Calculated properties

harmonic transition-state theory on RPBE//rev-vdW-DF2 run on the reaction HCOOH* → CHOH* + O* on Ru(10-15) precovered with 2.4 Me-amd per nm², 1.69 nm² cell, Me-amd: N,N'-dimethylacetamidinate (remark: the reactant is unbound in this method, so this means little) finished: log10 of the forward rate constant in s⁻¹ at 200 °C = -1.9, log10 of the forward rate constant in s⁻¹ at 300 °C = 0.5, log10 of the forward rate constant in s⁻¹ at 400 °C = 2.3
harmonic transition-state theory on RPBE//rev-vdW-DF2 run on Mo(CH2CHCH2)4* + O* → Mo(CH2CHCH2)3* + CH2CH(CH2)O* on Mo(110) (9.1 O/nm² precoverage), supercell area of 1.75 nm² (remark: the barrier may be far too high, as the path may not begin at the reactant's lowest pose; the path's real top is probably higher; only an estimate, as no saddle converged; may be too fast, as any rise to the separated fragments isn't counted) finished: log10 of the forward reaction rate per site in s⁻¹ at unit coverages and 200 °C = -19.0, log10 of the forward reaction rate per site in s⁻¹ at unit coverages and 300 °C = -13.3, log10 of the forward reaction rate per site in s⁻¹ at unit coverages and 400 °C = -9.2
harmonic transition-state theory on optB88-vdW//rev-vdW-DF2 run on reaction MoH2Cp2* → MoHCp2* + H* on Mo/Si-terminated tetragonal MoSi2(110) (remark: the same calculation in rev-vdW-DF2 missed its lab check on barriers) finished: log10 of the forward rate constant in s⁻¹ at 200 °C = 9.7, log10 of the forward rate constant in s⁻¹ at 300 °C = 10.3, log10 of the forward rate constant in s⁻¹ at 400 °C = 10.7, common logarithm of the rate constant of the back reaction in s⁻¹ per site, at 300 °C and unit coverages = 12.5, log10 of the reaction probability per incident gas molecule at 300 °C = 0.0
harmonic transition-state theory on r²SCAN+rVV10//rev-vdW-DF2 run on dissociation step Mo(HCl)(NH2)Cl4(ad) → Mo(NH2)Cl4(ad) + HCl(ad) on β-Mo2N(001) with mixed Mo/N termination (remark: the same calculation in rev-vdW-DF2 missed its lab check on barriers; may include the slab's own magnetism) finished: log10 of the forward rate constant in s⁻¹ at 200 °C = 12.3, log10 of the forward rate constant in s⁻¹ at 300 °C = 12.4, log10 of the forward rate constant in s⁻¹ at 400 °C = 12.4, common logarithm of the rate constant of the back reaction in s⁻¹ per site, at 300 °C and unit coverages = -4.9
harmonic transition-state theory on RPBE//rev-vdW-DF2 run on H loss from Si2H6* to give SiH3SiH2* and H* on the Si-terminated (10-12) facet of TaSi2 already carrying 11.8 Si adatoms per nm², supercell area of 1.53 nm² (remark: the reactant is unbound in this method, so this means little) finished: log10 of the forward rate constant in s⁻¹ at 200 °C = 5.2, log10 of the forward rate constant in s⁻¹ at 300 °C = 6.4, log10 of the forward rate constant in s⁻¹ at 400 °C = 7.2
harmonic transition-state theory on optB88-vdW//rev-vdW-DF2 run on reaction Al(acac)I* → Al(acac)* + I* on Al-terminated Ni2Al3(10-11), acac: acetylacetonate (remark: the same calculation in rev-vdW-DF2 missed its lab check on barriers; the saddle is mainly another motion than the bond's breaking) finished: log10 of the forward rate constant in s⁻¹ at 200 °C = 6.6, log10 of the forward rate constant in s⁻¹ at 300 °C = 7.7, log10 of the forward rate constant in s⁻¹ at 400 °C = 8.5, common logarithm of the rate constant of the back reaction in s⁻¹ per site, at 300 °C and unit coverages = 7.7
harmonic transition-state theory on RPBE//rev-vdW-DF2 run on loss of one H atom from adsorbed SiH(CH3)3 to the Ir(111) surface, leaving Si(CH3)3* and H*, at a CH3 precoverage of 7.8 per nm², supercell area of 1.03 nm² (remark: the barrier may be too high, as the path starts above the reactants' lowest state; the layer rearranges into a higher form than its reference, and a lower one may exist; may be too fast, as any rise to the separated fragments isn't counted; the reactant is unbound in this method, so this means little) finished: log10 of the forward rate constant in s⁻¹ at 200 °C = -22.2, log10 of the forward rate constant in s⁻¹ at 300 °C = -16.7, log10 of the forward rate constant in s⁻¹ at 400 °C = -12.8
harmonic transition-state theory on optB88-vdW//rev-vdW-DF2 run on fragmentation Ta(CO)2(a) → Ta(CO)(a) + CO(a) on (10-11)-oriented ε-TaN with nitrogen termination (remark: the same calculation in rev-vdW-DF2 missed its lab check on barriers) finished: log10 of the forward rate constant in s⁻¹ at 200 °C = 4.1, log10 of the forward rate constant in s⁻¹ at 300 °C = 5.7, log10 of the forward rate constant in s⁻¹ at 400 °C = 6.9
harmonic transition-state theory on RPBE//rev-vdW-DF2 run on decomposition of the PO adsorbate to O and P adatoms on platinum (111) finished: log10 of the forward rate constant in s⁻¹ at 200 °C = -13.2, log10 of the forward rate constant in s⁻¹ at 300 °C = -8.7, log10 of the forward rate constant in s⁻¹ at 400 °C = -5.5, common logarithm of the rate constant of the back reaction in s⁻¹ per site, at 300 °C and unit coverages = 3.8
harmonic transition-state theory on RPBE//rev-vdW-DF2 run on CHOH* → COH* + H* on the Al-terminated NiAl(100) surface finished: log10 of the forward rate constant in s⁻¹ at 200 °C = 1.5, log10 of the forward rate constant in s⁻¹ at 300 °C = 3.7, log10 of the forward rate constant in s⁻¹ at 400 °C = 5.2, common logarithm of the rate constant of the back reaction in s⁻¹ per site, at 300 °C and unit coverages = 3.1
harmonic transition-state theory on r²SCAN+rVV10//rev-vdW-DF2 run on reaction Ti(N(CH3)2)2Cl2* → Ti(N(CH3)2)2Cl* + Cl* on Al-terminated γ-TiAl(110) precovered with 17.5 Al per nm², supercell area of 1.37 nm² (remark: the same calculation in rev-vdW-DF2 missed its lab check on clean surfaces' barriers; the energy of spin polarization is rev-vdW-DF2's; the slab's lower magnetic state isn't used; may be too fast, as any rise to the separated fragments isn't counted) finished: log10 of the forward rate constant in s⁻¹ at 200 °C = 9.9, log10 of the forward rate constant in s⁻¹ at 300 °C = 10.5, log10 of the forward rate constant in s⁻¹ at 400 °C = 10.9, log10 of the reaction probability per incident gas molecule at 300 °C = 0.0
harmonic transition-state theory on RPBE//rev-vdW-DF2 run on Cu(acac)2(ads) → Cu(acac)(ads) + acac(ads) on C2H5-precovered θ-CuAl2(001), Al termination (5.5 C2H5/nm²), 1.83 nm² cell, acac: acetylacetonate (remark: the surface itself rearranges; the layer rearranges into a higher form than its reference, and a lower one may exist; an adsorbed state may be short-lived; it may split as it lands; may be too fast, as any rise to the separated fragments isn't counted; the reactant is unbound in this method, so this means little) finished: log10 of the forward rate constant in s⁻¹ at 200 °C = 13.0, log10 of the forward rate constant in s⁻¹ at 300 °C = 13.1, log10 of the forward rate constant in s⁻¹ at 400 °C = 13.1